Relaxed structures from a DFT study of the ligand transfer F* + Sn(acac)2 → acac* + SnF(acac), which hands acac to a top Zn atom (originally bonded to 5 F) on ZnF2(110)

They can include metastable forms and reference structures, such as a clean host or a free molecule. Learned potentials proposed many of the starting structures, and made any amorphous part.

A slab (C10F96H14O4SnZn48), relaxed in r2SCAN+rVV10 with the first 40 atoms held:
173
Lattice="13.2354 0 0 6.6177 12.4841 0 0 0 27.5" pbc="T T F"
F 0.038 0 6
F 6.654 0 6
F 6.655 3.121 6
F 13.273 3.121 6
F 6.655 6.242 6
F 13.272 6.242 6
F 6.656 9.364 6
F 13.272 9.363 6
F 4.474 1.561 6.997
F 11.092 1.561 6.997
F 4.474 4.682 6.997
F 11.091 4.682 6.997
F 4.474 7.803 6.997
F 11.091 7.803 6.997
F 11.091 10.924 6.997
F 17.709 10.924 6.997
Zn 6.56 1.561 7.133
Zn 13.178 1.561 7.133
Zn 6.56 4.682 7.133
Zn 13.178 4.682 7.133
Zn 6.56 7.803 7.133
Zn 13.178 7.803 7.133
Zn 6.56 10.924 7.133
Zn 13.178 10.924 7.133
F 2.024 1.561 7.246
F 8.642 1.561 7.245
F 8.642 4.682 7.246
F 15.259 4.682 7.246
F 8.642 7.803 7.246
F 15.259 7.803 7.245
F 8.642 10.924 7.246
F 15.259 10.924 7.246
Zn 3.267 0 7.311
Zn 9.885 0 7.311
Zn 3.267 3.121 7.311
Zn 9.884 3.121 7.311
Zn 9.884 6.242 7.311
Zn 16.502 6.242 7.311
Zn 9.884 9.363 7.311
Zn 16.502 9.363 7.311
F 13.082 9.36 8.55
F 6.461 0.002 8.556
F 13.078 0 8.553
F 6.462 3.123 8.554
F 13.08 3.123 8.553
F 6.464 6.244 8.556
F 13.081 6.243 8.554
F 6.468 9.361 8.56
F 10.024 0.005 9.26
F 3.396 3.117 9.26
F 10.02 3.152 9.264
F 3.393 6.239 9.263
F 10.008 6.275 9.291
F 10.006 9.328 9.293
F 16.625 9.364 9.263
F 10.013 12.456 9.263
F 1.315 1.556 10.431
F 7.935 1.56 10.434
F 14.557 4.681 10.439
F 14.561 10.938 10.421
Zn 3.306 1.55 10.531
Zn 9.925 1.57 10.53
Zn 6.617 3.119 10.55
Zn 13.233 3.116 10.544
F 7.93 4.683 10.465
Zn 6.611 6.241 10.546
Zn 13.227 6.236 10.543
F 7.935 7.799 10.512
F 14.554 7.797 10.456
Zn 13.23 9.375 10.529
F 7.927 10.922 10.466
Zn 19.847 12.481 10.548
Zn 6.612 0.005 10.562
Zn 3.306 4.677 10.552
Zn 9.925 4.715 10.59
F 5.285 7.803 10.646
Zn 16.54 7.802 10.55
Zn 6.614 9.361 10.556
Zn 9.923 10.89 10.589
Zn 16.54 10.927 10.553
F 5.293 1.563 10.665
F 11.912 1.561 10.664
F 5.286 4.669 10.654
F 11.927 4.678 10.682
Zn 9.927 7.799 10.706
F 11.933 7.801 10.708
F 11.919 10.931 10.666
F 18.521 10.929 10.655
F 3.214 0.023 11.827
F 9.837 0.004 11.849
F 3.203 3.119 11.848
F 9.831 3.1 11.829
F 9.879 6.196 11.936
F 16.464 6.241 11.854
F 9.857 9.401 11.934
F 16.458 9.363 11.855
F 13.41 3.097 12.549
F 6.638 6.218 12.543
F 13.461 9.425 12.513
F 0.097 0.011 12.557
F 6.778 0.023 12.571
F 6.734 3.101 12.557
F 13.448 6.203 12.565
F 6.653 9.379 12.556
F 11.278 7.807 13.671
Zn 3.367 0.009 13.772
Zn 3.311 3.124 13.794
Zn 9.958 3.112 13.772
F 11.248 4.609 13.844
Zn 3.364 6.243 13.797
Zn 13.285 7.843 13.795
Zn 16.564 9.363 13.801
F 11.243 10.979 13.83
Zn 16.579 12.479 13.793
F 4.59 1.585 13.908
F 11.21 1.55 13.911
F 4.564 4.662 13.913
Zn 6.665 4.677 13.929
F 4.573 7.816 13.95
Zn 6.684 7.795 13.949
F 8.695 7.765 13.855
F 17.819 10.919 13.929
Zn 13.289 1.535 13.962
Zn 6.67 1.568 13.997
F 8.733 4.637 14.033
Zn 13.277 4.649 13.952
Zn 10.022 6.25 14
Zn 9.988 9.357 13.981
Zn 6.673 10.92 13.964
Zn 13.274 10.946 13.998
F 8.721 11 14.016
F 2.134 1.562 14.125
F 8.756 1.551 14.126
F 15.348 7.781 14.101
F 15.366 10.921 14.133
F 15.345 4.711 14.151
F 6.614 3.145 15.135
F 13.243 3.099 15.114
F 6.557 6.228 15.105
F 13.073 6.294 15.101
F 13.222 9.323 15.071
F 6.636 9.353 15.126
F 19.823 12.474 15.146
F 6.605 0.015 15.154
O 10.023 9.182 15.941
O 10.224 6.363 16.038
H 8.17 4.637 16.362
H 8.346 11.012 16.6
C 9.043 9 16.721
C 9.111 6.499 16.758
Sn 12.099 7.06 17.097
C 8.571 7.715 17.101
H 12.692 2.364 17.239
C 8.499 5.226 17.22
C 8.398 10.206 17.33
O 12.685 5.026 17.428
H 9.255 4.632 17.742
H 7.686 7.691 17.721
H 7.404 9.994 17.714
H 7.639 5.393 17.864
H 14.113 2.968 18.038
C 13.039 2.826 18.165
H 9.035 10.541 18.156
C 12.381 4.16 18.32
H 12.843 2.168 19.008
O 10.947 6.643 18.966
C 11.5 4.375 19.385
C 10.839 5.578 19.655
H 11.329 3.548 20.059
H 8.899 5.858 20.461
C 9.91 5.664 20.83
H 9.905 4.758 21.432
H 10.189 6.519 21.448

A slab (C10F96H14O4SnZn48), relaxed in r2SCAN+rVV10 with the first 40 atoms held:
173
Lattice="13.2354 0 0 6.6177 12.4841 0 0 0 27.5" pbc="T T F"
F 0.038 0 6
F 6.654 0 6
F 6.655 3.121 6
F 13.273 3.121 6
F 6.655 6.242 6
F 13.272 6.242 6
F 6.656 9.364 6
F 13.272 9.363 6
F 4.474 1.561 6.997
F 11.092 1.561 6.997
F 4.474 4.682 6.997
F 11.091 4.682 6.997
F 4.474 7.803 6.997
F 11.091 7.803 6.997
F 11.091 10.924 6.997
F 17.709 10.924 6.997
Zn 6.56 1.561 7.133
Zn 13.178 1.561 7.133
Zn 6.56 4.682 7.133
Zn 13.178 4.682 7.133
Zn 6.56 7.803 7.133
Zn 13.178 7.803 7.133
Zn 6.56 10.924 7.133
Zn 13.178 10.924 7.133
F 2.024 1.561 7.246
F 8.642 1.561 7.245
F 8.642 4.682 7.246
F 15.259 4.682 7.246
F 8.642 7.803 7.246
F 15.259 7.803 7.245
F 8.642 10.924 7.246
F 15.259 10.924 7.246
Zn 3.267 0 7.311
Zn 9.885 0 7.311
Zn 3.267 3.121 7.311
Zn 9.884 3.121 7.311
Zn 9.884 6.242 7.311
Zn 16.502 6.242 7.311
Zn 9.884 9.363 7.311
Zn 16.502 9.363 7.311
F 13.081 9.36 8.549
F 6.459 0.002 8.556
F 13.077 0 8.553
F 6.462 3.123 8.555
F 13.08 3.123 8.553
F 6.463 6.244 8.556
F 13.08 6.243 8.553
F 6.466 9.361 8.559
F 10.026 0.007 9.26
F 3.399 3.116 9.26
F 10.022 3.151 9.264
F 3.396 6.239 9.263
F 10.01 6.277 9.291
F 10.007 9.328 9.294
F 16.628 9.364 9.263
F 10.015 12.454 9.263
F 1.315 1.556 10.43
F 7.936 1.559 10.432
F 14.558 4.68 10.436
F 14.561 10.939 10.418
Zn 3.307 1.549 10.531
Zn 9.925 1.571 10.532
Zn 13.235 3.116 10.546
F 7.932 4.683 10.458
Zn 6.614 6.241 10.546
Zn 13.228 6.237 10.541
F 7.937 7.8 10.509
F 14.555 7.797 10.451
Zn 16.542 7.803 10.549
Zn 13.231 9.375 10.528
F 7.928 10.923 10.462
Zn 19.848 12.482 10.549
Zn 6.612 0.005 10.561
Zn 6.619 3.12 10.552
Zn 3.307 4.676 10.552
Zn 9.927 4.716 10.586
Zn 6.615 9.362 10.553
Zn 9.923 10.888 10.593
Zn 16.54 10.929 10.552
F 5.294 1.564 10.668
F 11.912 1.562 10.668
F 5.288 4.669 10.657
F 11.927 4.677 10.682
F 5.287 7.802 10.651
Zn 9.928 7.801 10.708
F 11.933 7.802 10.709
F 11.92 10.931 10.668
F 18.521 10.929 10.655
F 3.213 0.022 11.828
F 9.835 0.006 11.848
F 3.2 3.117 11.846
F 9.825 3.104 11.829
F 9.88 6.195 11.937
F 16.461 6.24 11.851
F 9.856 9.401 11.941
F 16.453 9.365 11.851
F 6.657 6.213 12.542
F 13.465 9.425 12.512
F 0.1 0.013 12.558
F 6.779 0.023 12.571
F 6.749 3.103 12.559
F 13.414 3.097 12.551
F 13.449 6.204 12.561
F 6.662 9.383 12.551
F 11.282 7.811 13.676
Zn 3.366 0.007 13.774
Zn 3.313 3.123 13.792
Zn 9.953 3.115 13.771
F 11.252 4.606 13.836
Zn 3.372 6.243 13.793
Zn 13.292 7.843 13.792
Zn 16.562 9.366 13.797
F 11.241 10.977 13.836
Zn 16.58 12.483 13.794
F 4.59 1.581 13.9
F 11.209 1.556 13.909
F 4.568 4.659 13.898
Zn 6.674 4.674 13.939
F 4.574 7.823 13.925
Zn 6.684 7.799 13.933
F 8.698 7.759 13.862
F 17.819 10.922 13.923
Zn 13.289 1.537 13.964
Zn 6.668 1.57 13.999
Zn 13.282 4.65 13.951
Zn 10.036 6.25 13.995
Zn 9.987 9.356 13.994
Zn 6.672 10.922 13.964
Zn 13.274 10.948 13.995
F 8.72 10.999 14.023
F 2.135 1.563 14.127
F 8.756 1.553 14.132
F 8.738 4.643 14.065
F 15.353 7.78 14.104
F 15.367 10.924 14.134
F 15.35 4.712 14.15
F 6.596 3.143 15.139
F 13.245 3.102 15.117
F 6.512 6.238 15.095
F 13.083 6.293 15.097
F 13.226 9.325 15.067
F 6.629 9.352 15.118
F 19.818 12.476 15.146
F 6.605 0.016 15.154
O 10.246 6.371 16.038
O 10.015 9.179 15.958
H 8.33 10.995 16.624
H 8.965 4.35 16.706
C 9.116 6.483 16.726
C 9.025 8.98 16.723
H 7.419 5.202 16.918
Sn 12.115 7.114 17.088
C 8.555 7.689 17.075
H 12.646 2.469 17.197
C 8.479 5.206 17.168
C 8.366 10.174 17.339
O 12.647 5.073 17.465
H 7.651 7.645 17.668
H 7.363 9.955 17.696
C 12.851 2.854 18.197
H 8.983 10.494 18.186
H 13.939 2.937 18.264
C 12.251 4.218 18.33
H 8.571 5.107 18.253
H 12.488 2.165 18.956
O 10.952 6.78 18.959
C 11.34 4.474 19.36
C 10.76 5.716 19.633
H 11.089 3.651 20.013
H 8.938 6.382 20.504
C 9.846 5.863 20.815
H 9.593 4.909 21.272
H 10.332 6.498 21.56

A slab (C10F96H14O4SnZn48), relaxed in r2SCAN+rVV10 with the first 40 atoms held:
173
Lattice="13.2354 0 0 6.6177 12.4841 0 0 0 27.5" pbc="T T F"
F 0.038 0 6
F 6.654 0 6
F 6.655 3.121 6
F 13.273 3.121 6
F 6.655 6.242 6
F 13.272 6.242 6
F 6.656 9.364 6
F 13.272 9.363 6
F 4.474 1.561 6.997
F 11.092 1.561 6.997
F 4.474 4.682 6.997
F 11.091 4.682 6.997
F 4.474 7.803 6.997
F 11.091 7.803 6.997
F 11.091 10.924 6.997
F 17.709 10.924 6.997
Zn 6.56 1.561 7.133
Zn 13.178 1.561 7.133
Zn 6.56 4.682 7.133
Zn 13.178 4.682 7.133
Zn 6.56 7.803 7.133
Zn 13.178 7.803 7.133
Zn 6.56 10.924 7.133
Zn 13.178 10.924 7.133
F 2.024 1.561 7.246
F 8.642 1.561 7.245
F 8.642 4.682 7.246
F 15.259 4.682 7.246
F 8.642 7.803 7.246
F 15.259 7.803 7.245
F 8.642 10.924 7.246
F 15.259 10.924 7.246
Zn 3.267 0 7.311
Zn 9.885 0 7.311
Zn 3.267 3.121 7.311
Zn 9.884 3.121 7.311
Zn 9.884 6.242 7.311
Zn 16.502 6.242 7.311
Zn 9.884 9.363 7.311
Zn 16.502 9.363 7.311
F 6.464 9.358 8.547
F 6.47 0.001 8.556
F 6.465 3.125 8.556
F 13.079 3.123 8.55
F 6.466 6.244 8.552
F 13.082 6.243 8.554
F 13.084 9.365 8.557
F 19.703 12.482 8.552
F 10.005 0.006 9.259
F 3.398 3.117 9.258
F 10.002 3.163 9.266
F 3.397 6.239 9.262
F 9.983 6.276 9.301
F 9.987 9.33 9.303
F 16.632 9.369 9.262
F 10.012 12.437 9.266
F 1.314 1.568 10.436
F 7.932 1.564 10.449
F 14.553 4.678 10.445
F 14.558 7.804 10.438
Zn 13.236 0.005 10.548
Zn 3.305 1.541 10.514
Zn 9.923 1.577 10.522
Zn 13.22 3.124 10.542
F 7.924 4.678 10.491
Zn 6.606 6.237 10.532
Zn 13.221 6.246 10.544
F 7.925 7.798 10.524
Zn 16.537 7.805 10.548
Zn 6.611 9.371 10.52
F 7.933 10.926 10.469
F 14.557 10.926 10.452
F 11.91 1.561 10.641
Zn 6.606 3.115 10.551
Zn 3.299 4.677 10.551
F 5.284 4.673 10.649
Zn 9.917 4.728 10.61
F 5.286 7.803 10.648
Zn 13.226 9.362 10.552
Zn 9.925 10.867 10.629
Zn 16.54 10.932 10.553
F 18.522 10.941 10.635
Zn 13.23 12.482 10.553
F 5.293 1.551 10.652
F 11.912 4.684 10.667
Zn 9.919 7.803 10.718
F 11.916 7.807 10.686
F 11.92 10.923 10.683
F 3.214 0.025 11.824
F 9.846 0.015 11.846
F 3.243 3.11 11.837
F 9.865 3.098 11.833
F 16.463 6.243 11.848
F 16.476 9.369 11.85
F 9.866 6.215 11.973
F 9.864 9.368 11.987
F 13.358 3.112 12.548
F 6.64 6.218 12.54
F 13.394 6.237 12.535
F 6.654 9.411 12.509
F 0.087 0.033 12.557
F 6.786 0.02 12.564
F 6.681 3.089 12.565
F 13.426 9.366 12.552
Zn 3.352 0.008 13.766
Zn 9.959 0.003 13.791
Zn 3.372 3.126 13.78
Zn 9.967 3.102 13.777
Zn 16.536 6.253 13.796
Zn 6.641 7.835 13.797
Zn 16.589 9.375 13.796
F 11.239 10.973 13.772
F 4.601 1.571 13.93
F 11.211 1.553 13.947
F 8.689 4.586 13.93
F 11.221 4.629 13.932
Zn 6.662 4.666 13.944
Zn 13.292 4.686 13.916
F 4.579 7.787 13.912
F 11.226 7.757 13.878
Zn 13.285 10.934 13.946
F 17.821 10.937 13.92
Zn 6.672 1.561 13.989
Zn 13.301 1.562 13.977
F 4.593 4.711 13.959
F 8.67 7.798 13.994
Zn 13.257 7.83 13.955
Zn 6.675 10.954 13.96
F 8.711 10.987 13.984
F 8.745 1.549 14.126
F 2.146 1.577 14.093
F 15.379 4.665 14.059
Zn 9.945 6.222 14.053
F 15.368 7.841 14.104
Zn 10.001 9.369 14.097
F 15.366 10.93 14.117
F 0.005 0.011 15.146
F 6.587 0 15.144
F 13.276 3.134 15.112
F 6.686 6.288 15.089
F 13.372 6.252 15.074
F 6.56 9.352 15.055
F 13.152 9.393 15.118
F 6.587 3.133 15.152
H 11.257 11.588 16.049
O 9.562 6.097 16.091
O 9.874 9.219 16.097
H 9.48 11.855 16.138
H 11.834 4.096 16.333
H 12.001 5.824 16.605
C 10.366 11.494 16.675
C 11.481 4.932 16.941
C 10.009 5.116 16.856
Sn 7.995 7.443 16.891
C 10.127 10.054 17.036
H 6.521 2.855 17.469
C 9.19 4.265 17.567
H 10.503 12.118 17.555
O 7.225 5.555 17.738
C 7.818 4.445 17.85
H 9.674 3.408 18.019
H 11.754 4.705 17.973
C 7.011 3.291 18.345
C 10.207 9.719 18.394
O 9.526 7.429 18.505
H 7.63 2.522 18.803
H 6.242 3.633 19.037
C 10.048 8.469 19.016
H 10.531 10.52 19.044
H 11.305 7.546 20.446
C 10.525 8.31 20.432
H 10.921 9.231 20.854
H 9.706 7.937 21.05

A slab (C5F95H7O2Zn48), relaxed in r2SCAN+rVV10 with the first 40 atoms held:
157
Lattice="13.2354 0 0 6.6177 12.4841 0 0 0 27.5" pbc="T T F"
F 0.038 0 6
F 6.654 0 6
F 6.655 3.121 6
F 13.273 3.121 6
F 6.655 6.242 6
F 13.272 6.242 6
F 6.656 9.364 6
F 13.272 9.363 6
F 4.474 1.561 6.997
F 11.092 1.561 6.997
F 4.474 4.682 6.997
F 11.091 4.682 6.997
F 4.474 7.803 6.997
F 11.091 7.803 6.997
F 11.091 10.924 6.997
F 17.709 10.924 6.997
Zn 6.56 1.561 7.133
Zn 13.178 1.561 7.133
Zn 6.56 4.682 7.133
Zn 13.178 4.682 7.133
Zn 6.56 7.803 7.133
Zn 13.178 7.803 7.133
Zn 6.56 10.924 7.133
Zn 13.178 10.924 7.133
F 2.024 1.561 7.246
F 8.642 1.561 7.245
F 8.642 4.682 7.246
F 15.259 4.682 7.246
F 8.642 7.803 7.246
F 15.259 7.803 7.245
F 8.642 10.924 7.246
F 15.259 10.924 7.246
Zn 3.267 0 7.311
Zn 9.885 0 7.311
Zn 3.267 3.121 7.311
Zn 9.884 3.121 7.311
Zn 9.884 6.242 7.311
Zn 16.502 6.242 7.311
Zn 9.884 9.363 7.311
Zn 16.502 9.363 7.311
F 13.074 0.004 8.557
F 6.464 3.123 8.56
F 13.086 3.126 8.557
F 6.461 6.242 8.562
F 13.082 6.242 8.559
F 6.465 9.362 8.56
F 13.086 9.36 8.558
F 13.074 12.481 8.557
F 3.412 0.006 9.259
F 3.395 3.12 9.265
F 10.026 3.153 9.264
F 3.396 6.243 9.264
F 10.02 6.243 9.287
F 10.026 9.331 9.264
F 16.631 9.365 9.265
F 16.647 12.479 9.259
F 1.325 1.556 10.434
F 7.933 1.551 10.423
F 7.932 10.934 10.423
F 14.56 10.929 10.434
Zn 9.925 1.562 10.52
F 7.938 4.69 10.47
F 14.556 4.687 10.458
F 7.938 7.795 10.472
F 14.557 7.798 10.457
Zn 9.925 10.922 10.519
Zn 6.613 0.001 10.562
Zn 13.231 0 10.563
Zn 3.31 1.561 10.561
Zn 6.626 3.122 10.562
Zn 13.238 3.115 10.55
Zn 3.31 4.681 10.551
Zn 9.929 4.705 10.624
Zn 6.611 6.242 10.566
Zn 13.229 6.243 10.553
Zn 9.928 7.779 10.626
Zn 16.545 7.804 10.552
Zn 6.625 9.363 10.561
Zn 13.238 9.37 10.551
Zn 16.545 10.924 10.562
F 5.294 1.561 10.676
F 11.916 1.561 10.671
F 5.291 4.674 10.665
F 11.928 4.679 10.697
F 5.292 7.81 10.666
F 11.928 7.806 10.696
F 11.917 10.924 10.671
F 18.528 10.924 10.676
F 9.836 0.003 11.845
F 9.804 3.079 11.818
F 9.805 9.407 11.817
F 9.835 12.482 11.844
F 3.213 3.126 11.856
F 9.879 6.241 11.943
F 16.467 6.243 11.852
F 16.447 9.359 11.857
F 0.145 0.005 12.569
F 6.745 3.103 12.562
F 13.436 3.084 12.553
F 6.688 6.241 12.567
F 13.415 6.244 12.58
F 6.742 9.384 12.561
F 13.439 9.4 12.554
F 13.381 12.481 12.569
F 11.256 4.564 13.709
F 11.257 7.921 13.702
Zn 3.364 0.008 13.793
Zn 3.34 3.126 13.802
Zn 9.937 3.098 13.768
Zn 3.394 6.242 13.792
Zn 9.938 9.387 13.767
Zn 16.573 9.358 13.804
Zn 16.6 12.476 13.794
F 4.594 1.568 13.886
F 11.219 1.556 13.898
F 4.59 4.666 13.928
Zn 13.273 4.652 13.908
F 4.59 7.819 13.924
Zn 13.271 7.831 13.912
F 11.218 10.929 13.897
F 17.828 10.916 13.889
Zn 6.674 1.56 13.989
Zn 13.293 1.558 14.006
F 8.75 4.636 14.006
Zn 6.709 4.683 13.994
Zn 10.086 6.243 13.983
Zn 6.708 7.802 13.99
F 8.747 7.85 13.991
Zn 6.673 10.924 13.991
Zn 13.293 10.925 14.005
F 8.757 1.526 14.121
F 2.146 1.566 14.136
F 15.363 4.708 14.112
F 15.363 7.773 14.123
F 15.381 10.918 14.136
F 8.756 10.959 14.121
F 6.578 0 15.14
F 13.195 0 15.141
F 6.599 3.118 15.134
F 13.263 3.146 15.137
F 6.581 6.244 15.135
O 12.955 6.239 15.14
F 13.26 9.338 15.137
F 6.602 9.365 15.135
O 10.121 6.271 15.91
C 13.099 6.232 16.441
H 14.995 5.295 16.547
H 15.046 7.061 16.563
C 14.506 6.189 16.944
C 10.655 6.287 17.044
C 12.047 6.265 17.327
H 14.564 6.177 18.029
H 8.827 6.888 17.953
C 9.705 6.298 18.209
H 9.364 5.273 18.38
H 12.31 6.269 18.376
H 10.165 6.663 19.124

A slab (C10F96H14O4SnZn48), relaxed in r2SCAN+rVV10 with the first 40 atoms held:
173
Lattice="13.2354 0 0 6.6177 12.4841 0 0 0 27.5" pbc="T T F"
F 0.038 0 6
F 6.654 0 6
F 6.655 3.121 6
F 13.273 3.121 6
F 6.655 6.242 6
F 13.272 6.242 6
F 6.656 9.364 6
F 13.272 9.363 6
F 4.474 1.561 6.997
F 11.092 1.561 6.997
F 4.474 4.682 6.997
F 11.091 4.682 6.997
F 4.474 7.803 6.997
F 11.091 7.803 6.997
F 11.091 10.924 6.997
F 17.709 10.924 6.997
Zn 6.56 1.561 7.133
Zn 13.178 1.561 7.133
Zn 6.56 4.682 7.133
Zn 13.178 4.682 7.133
Zn 6.56 7.803 7.133
Zn 13.178 7.803 7.133
Zn 6.56 10.924 7.133
Zn 13.178 10.924 7.133
F 2.024 1.561 7.246
F 8.642 1.561 7.245
F 8.642 4.682 7.246
F 15.259 4.682 7.246
F 8.642 7.803 7.246
F 15.259 7.803 7.245
F 8.642 10.924 7.246
F 15.259 10.924 7.246
Zn 3.267 0 7.311
Zn 9.885 0 7.311
Zn 3.267 3.121 7.311
Zn 9.884 3.121 7.311
Zn 9.884 6.242 7.311
Zn 16.502 6.242 7.311
Zn 9.884 9.363 7.311
Zn 16.502 9.363 7.311
F 13.082 9.359 8.549
F 6.461 0.002 8.556
F 13.078 0 8.554
F 6.463 3.123 8.554
F 13.081 3.123 8.554
F 6.465 6.244 8.557
F 13.081 6.244 8.554
F 6.468 9.361 8.56
F 10.026 0.005 9.26
F 3.398 3.117 9.261
F 10.019 3.151 9.264
F 3.393 6.24 9.263
F 10.008 6.275 9.291
F 10.006 9.328 9.293
F 16.625 9.365 9.264
F 10.013 12.456 9.263
F 1.316 1.557 10.432
F 7.936 1.56 10.433
F 14.558 4.681 10.439
F 14.562 10.938 10.42
Zn 3.307 1.551 10.532
Zn 9.925 1.569 10.529
Zn 6.618 3.12 10.549
Zn 13.235 3.117 10.547
F 7.931 4.684 10.465
Zn 6.612 6.242 10.547
Zn 13.228 6.237 10.543
F 7.935 7.799 10.512
F 14.555 7.797 10.454
Zn 16.541 7.803 10.549
Zn 13.23 9.375 10.527
F 7.928 10.922 10.467
Zn 19.848 12.482 10.549
Zn 6.612 0.005 10.562
Zn 3.307 4.678 10.552
Zn 9.926 4.715 10.588
F 5.285 7.803 10.646
Zn 6.615 9.361 10.555
Zn 9.923 10.891 10.589
Zn 16.541 10.928 10.554
F 5.293 1.563 10.665
F 11.913 1.562 10.665
F 5.286 4.67 10.654
F 11.927 4.677 10.681
Zn 9.927 7.799 10.706
F 11.934 7.802 10.707
F 11.92 10.932 10.666
F 18.522 10.929 10.656
F 3.216 0.024 11.828
F 9.837 0.005 11.849
F 3.204 3.119 11.849
F 9.833 3.1 11.827
F 9.882 6.196 11.936
F 16.465 6.241 11.854
F 9.859 9.402 11.935
F 16.458 9.362 11.855
F 6.638 6.219 12.544
F 13.461 9.426 12.512
F 0.098 0.013 12.558
F 6.778 0.023 12.57
F 6.732 3.103 12.557
F 13.41 3.098 12.553
F 13.448 6.202 12.563
F 6.653 9.378 12.557
F 11.279 7.807 13.674
Zn 3.367 0.009 13.773
Zn 3.313 3.125 13.795
Zn 9.96 3.112 13.769
F 11.249 4.609 13.846
Zn 3.365 6.243 13.796
Zn 13.287 7.843 13.793
Zn 16.566 9.363 13.8
F 11.243 10.98 13.833
Zn 16.579 12.48 13.794
F 11.211 1.55 13.911
F 4.59 1.585 13.911
F 4.566 4.663 13.915
Zn 6.667 4.678 13.93
Zn 6.685 7.797 13.949
F 8.696 7.766 13.851
F 17.819 10.921 13.926
Zn 13.29 1.535 13.966
Zn 6.67 1.571 13.996
F 8.734 4.636 14.029
Zn 13.277 4.65 13.955
Zn 10.022 6.25 14
F 4.575 7.817 13.951
Zn 9.988 9.357 13.981
Zn 6.673 10.92 13.961
Zn 13.275 10.948 13.995
F 8.722 11 14.015
F 2.135 1.563 14.126
F 8.757 1.553 14.126
F 15.35 7.782 14.1
F 15.369 10.922 14.134
F 15.346 4.71 14.151
F 6.615 3.146 15.136
F 13.242 3.1 15.119
F 6.561 6.23 15.107
F 13.077 6.296 15.099
F 13.224 9.325 15.068
F 6.637 9.355 15.128
F 19.825 12.472 15.148
F 6.611 0.017 15.153
O 10.022 9.186 15.942
O 10.215 6.367 16.04
H 8.262 4.59 16.349
H 8.236 10.975 16.584
C 9.094 6.506 16.745
C 9.043 9.006 16.724
Sn 12.089 7.097 17.087
C 8.558 7.723 17.09
C 8.475 5.234 17.204
H 12.748 2.44 17.252
C 8.417 10.215 17.345
O 12.672 5.066 17.448
H 7.548 5.401 17.747
H 7.667 7.699 17.701
H 9.19 4.697 17.835
H 7.486 9.987 17.858
H 9.135 10.629 18.06
C 13.019 2.878 18.214
H 14.101 3.02 18.18
C 12.357 4.213 18.347
H 12.759 2.204 19.027
O 10.942 6.714 18.962
C 11.47 4.444 19.404
C 10.818 5.656 19.659
H 11.286 3.625 20.085
H 8.885 6.011 20.451
C 9.882 5.765 20.826
H 9.833 4.851 21.415
H 10.194 6.597 21.46
